Relaxed structures from a DFT study of these cases:
- an S vacancy with added H near the interface of amorphous Al2O3 on monolayer MoS2
- an S vacancy near the interface of amorphous Al2O3 on monolayer MoS2

They can include metastable forms and reference structures, such as a clean host or a free molecule. Learned potentials proposed many of the starting structures, and made any amorphous part.

A periodic cell (Al60H9Mo16O94S31, charge -2, net moment 1 μB), relaxed in HSE06+D3(BJ):
210
Lattice="12.6898 0 0 0 10.9897 0 0 0 19.6064" pbc="T T T"
S 2.094 4.499 1.549
S 0.481 7.308 1.538
S 3.714 7.271 1.464
S 5.34 10.065 1.528
S 3.702 1.777 1.576
S 6.877 1.808 1.595
S 10.046 1.808 1.612
S 5.279 4.526 1.56
S 11.624 4.546 1.594
S 8.447 4.553 1.607
S 6.89 7.304 1.568
S 10.021 7.303 1.606
S 2.117 10.009 1.575
S 11.599 10.039 1.62
S 8.481 10.059 1.591
S 0.505 1.792 1.656
Mo 2.099 6.371 2.997
Mo 3.81 9.08 3.013
Mo 2.128 0.858 3.113
Mo 5.291 0.867 3.113
Mo 8.458 0.889 3.137
Mo 0.528 3.641 3.141
Mo 3.684 3.62 3.101
Mo 6.856 3.635 3.131
Mo 10.043 3.646 3.142
Mo 5.265 6.4 3.05
Mo 8.439 6.383 3.137
Mo 11.631 6.386 3.115
Mo 0.51 9.091 3.111
Mo 6.888 9.151 3.109
Mo 11.621 0.872 3.157
Mo 10.037 9.133 3.153
H 3.493 7.219 3.943
S 3.702 1.781 4.632
S 2.143 4.615 4.626
S 5.237 4.599 4.631
S 0.592 7.267 4.631
S 2.195 9.938 4.572
S 0.548 1.785 4.671
S 6.852 1.797 4.67
S 10.042 1.812 4.671
S 8.438 4.552 4.675
S 11.638 4.58 4.652
S 6.798 7.316 4.655
S 10.04 7.292 4.672
S 5.281 9.982 4.653
S 8.449 10.05 4.678
S 11.649 10.021 4.678
H 2.074 10.689 6.563
H 8.292 7.014 6.778
H 8.848 1.562 6.936
H 3.167 2.281 7.32
O 11.361 3.457 7.322
O 2.215 2.603 7.392
O 2.2 10.888 7.506
O 11.634 6.488 7.746
O 8.495 6.884 7.715
O 10.525 9.088 7.742
O 12.267 0.614 7.842
O 9.318 1.518 7.77
O 4.707 2.044 7.819
O 0.697 8.845 7.907
Al 11.074 1.949 8.031
O 6.654 4.552 8.039
O 3.885 4.809 8.065
O 1.062 5.3 8.077
Al 12.005 4.782 8.17
Al 10.217 7.475 8.195
Al 11.964 9.847 8.246
Al 1.247 1.312 8.254
Al 0.705 7.086 8.297
O 2.707 7.56 8.319
Al 5.263 3.606 8.401
Al 2.26 4.078 8.399
O 4.561 9.912 8.407
Al 2.43 9.346 8.462
Al 7.112 6.075 8.608
O 5.61 7.142 8.576
Al 5.172 0.609 8.688
Al 3.959 6.426 8.747
O 6.828 1.08 9.161
O 0.464 2.726 9.259
Al 5.499 8.739 9.34
Al 8.577 1.409 9.413
O 2.255 1.086 9.707
O 10.656 1.903 9.783
O 11.566 4.691 9.897
O 10.088 7.12 9.9
O 0.192 7.253 10.016
O 12.013 9.921 10.049
O 2.687 3.79 10.086
O 5.279 3.415 10.207
O 6.844 9.338 10.249
O 2.112 9.631 10.236
O 9.296 10.965 10.178
O 7.563 6.179 10.322
O 4.824 0.553 10.492
O 3.72 6.16 10.508
Al 1.681 2.485 10.626
O 8.014 2.557 10.655
Al 11.802 3.031 10.664
Al 11.509 6.274 10.735
Al 11.051 0.245 10.785
O 4.602 8.585 10.846
Al 3.099 0.128 10.922
Al 6.206 1.921 10.852
Al 0.531 8.79 10.901
Al 4.019 4.458 11.098
Al 8.18 10.051 11.115
Al 8.931 7.081 11.313
O 12.455 1.182 11.394
Al 3.396 7.563 11.595
Al 5.589 9.948 11.717
O 0.56 3.292 11.822
Al 6.823 5.584 11.797
O 9.147 8.776 11.826
O 7.022 0.162 11.995
O 10.577 3.417 12.043
O 2.546 1.655 12.114
Al 8.84 3.1 12.075
O 10.216 6.134 12.091
O 1.735 7.903 12.107
O 5.295 4.972 12.326
O 12.55 5.681 12.265
O 12.041 8.408 12.339
O 3.867 10.337 12.387
O 10.551 10.783 12.507
O 5.843 2.273 12.615
O 2.89 4.344 12.601
O 7.695 4.288 12.666
O 7.742 6.761 12.741
Al 0.679 1.603 12.862
Al 10.524 9.078 13.021
Al 1.018 4.44 13.099
Al 10.953 4.856 13.07
Al 0.456 7.144 13.124
O 6.184 9.013 13.147
O 8.79 1.777 13.202
O 4.007 7.144 13.244
Al 7.056 1.235 13.602
Al 3.179 2.701 13.62
O 1.337 0.036 13.678
Al 10.295 1.037 13.694
Al 6.036 3.794 13.72
Al 3.078 10.808 13.819
Al 3.46 5.57 13.944
O 11.969 1.545 14.089
O 1.452 2.85 14.13
Al 8.122 5.666 14.076
O 1.598 5.862 14.107
Al 4.892 8.387 14.13
O 12.187 4.335 14.315
O 9.635 4.717 14.284
O 4.282 3.878 14.519
O 9.451 8.607 14.453
O 3.708 1.256 14.601
O 12.127 7.135 14.665
Al 7.473 9.134 14.731
O 6.844 2.586 14.806
O 6.564 5.224 14.767
O 6.938 10.885 14.778
O 3.635 9.489 14.873
O 11.674 9.748 14.903
Al 0.239 10.937 15.044
O 9.759 0.43 15.206
Al 12.565 2.808 15.387
O 6.013 8.259 15.464
Al 0.029 5.621 15.666
O 3.749 5.985 15.673
O 8.469 6.506 15.687
Al 10.097 7.121 15.756
Al 9.871 4.33 16.024
Al 12.534 8.36 15.974
Al 10.035 9.794 16.001
O 1.162 9.578 16.055
O 0.505 1.259 16.228
O 10.778 2.808 16.236
Al 4.076 1.388 16.347
Al 4.258 4.401 16.403
O 10.981 5.658 16.369
O 8.247 9.605 16.389
O 0.642 4.094 16.498
Al 7.043 5.46 16.544
Al 2.87 9.516 16.46
Al 6.967 2.725 16.569
O 0.976 6.95 16.625
Al 7.06 10.985 16.624
Al 9.827 1.381 16.679
O 3.295 2.903 16.749
O 10.89 8.331 16.746
O 5.721 1.276 16.838
O 8.291 4.096 16.754
O 5.84 4.062 16.995
Al 2.69 6.624 16.959
O 2.994 0.169 17.143
O 8.134 1.42 17.122
Al 5.567 8.064 17.154
O 3.636 8.141 17.265
O 10.564 10.969 17.456
Al 1.959 3.722 17.574
O 6.292 6.619 17.603
Al 1.361 0.759 17.664
O 5.963 9.75 17.683
O 2.934 5.131 17.835
H 11.319 10.809 18.049
H 5.639 10.091 18.525
O 0.369 10.674 18.546
O 1.505 2.319 18.556
H 1.072 2.304 19.438
H 0.624 10.289 19.386

A periodic cell (Al60H9Mo16O94S31, charge -3), relaxed in HSE06+D3(BJ):
210
Lattice="12.6898 0 0 0 10.9897 0 0 0 19.6064" pbc="T T T"
S 3.961 7.166 1.511
S 3.959 1.651 1.62
S 2.379 4.438 1.623
S 5.557 4.371 1.603
S 0.706 7.214 1.585
S 2.356 9.893 1.618
S 5.601 9.963 1.574
S 8.724 9.956 1.649
S 0.778 1.695 1.712
S 7.143 1.696 1.665
S 10.299 1.713 1.674
S 8.708 4.446 1.673
S 11.888 4.455 1.658
S 7.103 7.188 1.652
S 10.26 7.199 1.666
S 11.842 9.945 1.677
Mo 3.991 3.484 3.149
Mo 5.46 6.178 3.092
Mo 2.321 6.375 3.063
Mo 4.075 8.983 3.053
Mo 2.386 0.736 3.162
Mo 5.545 0.75 3.171
Mo 8.72 0.779 3.203
Mo 11.875 0.78 3.209
Mo 7.12 3.52 3.202
Mo 10.308 3.546 3.207
Mo 0.801 3.554 3.189
Mo 8.684 6.277 3.194
Mo 11.876 6.297 3.182
Mo 0.732 8.985 3.165
Mo 10.276 9.034 3.208
Mo 7.124 9.061 3.165
H 3.948 7.13 3.963
S 2.429 4.552 4.641
S 2.444 9.806 4.62
S 0.81 1.687 4.712
S 3.95 1.656 4.684
S 7.114 1.679 4.738
S 10.31 1.71 4.736
S 5.489 4.446 4.723
S 8.702 4.454 4.737
S 11.918 4.482 4.704
S 0.827 7.197 4.725
S 7.004 7.178 4.677
S 10.271 7.199 4.732
S 5.523 9.878 4.715
S 8.692 9.938 4.738
S 11.887 9.931 4.732
H 2.079 10.738 6.538
H 8.191 7.04 6.747
H 8.704 1.546 6.916
H 3.104 2.308 7.307
O 11.259 3.49 7.331
O 2.156 2.633 7.391
O 2.127 10.922 7.493
O 9.203 1.535 7.738
O 11.57 6.516 7.741
O 8.422 6.918 7.687
O 10.449 9.121 7.739
O 12.185 0.648 7.825
O 4.64 2.077 7.827
O 0.628 8.875 7.903
Al 10.958 1.959 7.968
O 6.602 4.576 8.055
O 3.83 4.844 8.055
O 0.996 5.326 8.065
Al 1.168 1.347 8.229
Al 11.937 4.807 8.153
Al 10.142 7.501 8.16
Al 11.894 9.879 8.216
Al 0.634 7.113 8.266
O 2.64 7.591 8.306
Al 5.202 3.639 8.387
Al 2.204 4.115 8.373
Al 2.357 9.376 8.435
O 4.489 9.942 8.398
Al 7.052 6.112 8.585
O 5.545 7.175 8.564
Al 5.101 0.636 8.675
Al 3.894 6.461 8.727
O 6.753 1.105 9.161
O 0.395 2.758 9.247
Al 5.428 8.77 9.325
Al 8.504 1.44 9.395
O 2.171 1.112 9.695
O 10.57 1.926 9.74
O 11.497 4.719 9.882
O 10.014 7.147 9.873
O 0.125 7.279 9.996
O 11.943 9.954 10.028
O 2.62 3.827 10.067
O 9.217 0.003 10.162
O 5.208 3.449 10.198
O 6.769 9.369 10.24
O 2.045 9.656 10.218
O 7.492 6.218 10.306
O 4.749 0.58 10.483
O 3.652 6.195 10.492
Al 1.614 2.524 10.602
O 7.94 2.587 10.639
Al 11.729 3.049 10.625
Al 11.437 6.303 10.705
Al 10.97 0.273 10.755
Al 6.131 1.955 10.833
O 4.533 8.617 10.834
Al 3.022 0.155 10.903
Al 0.458 8.819 10.872
Al 3.948 4.493 11.08
Al 8.105 10.08 11.102
Al 8.861 7.111 11.287
O 12.358 1.22 11.377
Al 3.321 7.597 11.577
Al 5.513 9.979 11.704
O 0.487 3.32 11.802
Al 6.75 5.618 11.776
O 9.076 8.804 11.807
O 6.95 0.187 11.989
O 10.503 3.443 12.018
O 2.472 1.689 12.098
Al 8.767 3.133 12.056
O 10.145 6.163 12.067
O 1.66 7.934 12.09
O 12.477 5.711 12.245
O 5.222 5.008 12.311
O 11.967 8.441 12.317
O 3.788 10.366 12.375
O 10.471 10.813 12.485
O 5.769 2.304 12.599
O 7.62 4.32 12.644
O 2.815 4.378 12.583
O 7.671 6.793 12.721
Al 0.599 1.639 12.837
Al 10.881 4.883 13.042
Al 10.452 9.11 13.002
Al 0.943 4.47 13.077
Al 0.379 7.176 13.101
O 6.106 9.042 13.138
O 8.715 1.812 13.184
O 3.928 7.179 13.23
Al 6.981 1.267 13.587
Al 3.101 2.734 13.604
O 1.258 0.071 13.656
Al 10.221 1.069 13.671
Al 5.958 3.828 13.702
Al 2.998 10.843 13.805
Al 3.383 5.603 13.928
O 11.894 1.577 14.071
O 1.376 2.883 14.112
Al 8.048 5.696 14.055
O 1.521 5.891 14.09
Al 4.809 8.423 14.121
O 12.111 4.365 14.294
O 9.561 4.746 14.259
O 9.378 8.637 14.434
O 4.204 3.911 14.502
O 3.627 1.29 14.589
O 12.053 7.168 14.643
O 6.489 5.258 14.744
Al 7.389 9.17 14.717
O 6.769 2.621 14.787
O 6.857 10.92 14.765
O 3.555 9.527 14.863
O 11.598 9.783 14.879
Al 0.165 10.97 15.027
O 9.678 0.463 15.181
Al 12.492 2.839 15.371
O 5.928 8.306 15.458
Al 12.647 5.651 15.643
O 3.672 6.021 15.655
O 8.395 6.535 15.665
Al 10.022 7.155 15.732
Al 9.794 4.362 16.001
Al 12.459 8.391 15.954
O 1.085 9.606 16.025
Al 9.96 9.828 15.979
O 0.432 1.291 16.213
O 10.7 2.839 16.213
Al 3.99 1.42 16.34
O 10.906 5.69 16.342
Al 4.172 4.437 16.397
O 8.172 9.639 16.367
O 0.568 4.125 16.48
Al 6.964 5.489 16.522
Al 2.789 9.553 16.454
Al 6.978 0.025 16.615
Al 6.886 2.754 16.55
O 0.899 6.982 16.603
Al 9.748 1.412 16.657
O 3.213 2.937 16.736
O 8.213 4.126 16.726
O 10.814 8.363 16.721
O 5.64 1.306 16.815
Al 2.613 6.66 16.946
O 5.76 4.093 16.969
O 2.902 0.206 17.13
O 8.054 1.45 17.099
Al 5.488 8.099 17.152
O 3.557 8.175 17.248
O 10.488 0.011 17.426
Al 1.877 3.752 17.574
O 6.211 6.647 17.574
Al 1.268 0.793 17.669
O 5.895 9.778 17.69
O 2.859 5.162 17.81
H 11.263 10.847 17.999
O 1.402 2.354 18.547
O 0.273 10.673 18.493
H 5.693 10.06 18.593
H 0.346 10.375 19.402
H 1.142 2.305 19.501
